crystal, system, method, remark, result
chlorine at the coincidence-lattice interface between Ru(0001) and the Si-terminated (111) face of cubic 3C-SiC, "ground-state solute site, one solute per 0.76 nm² of interface, lattice-matched at 4:3 surface cells with a 30° twist, SiC strained by 1.4% and 1.4%", r2SCAN, "an idealized interface, with no sites tried inside the SiC", shortest Cl-Si distance from the solute 2.15 Å; shortest Cl-Ru distance from the solute 2.36 Å; Bader charge of the Cl solute -0.75 e; Hirshfeld magnetic moment of the Cl solute 0.00 μB; Voronoi volume of the Cl solute 15.9 Å³
Cl substituting for Mo at the coincidence interface of tetragonal MoSi2(110) with Ti(0001), "most stable site, one solute atom per 0.71 nm², matched at 4:9 surface cells, rotated by 0.1°, Ti strained by 2.8% and 2.5%", r2SCAN, "an idealized interface, with no sites tried inside the Ti", shortest Cl-Si distance from the solute 2.44 Å; shortest Cl-Ti distance from the solute 2.50 Å; shortest Cl-Mo distance from the solute 2.57 Å; Voronoi volume of the Cl solute 16.3 Å³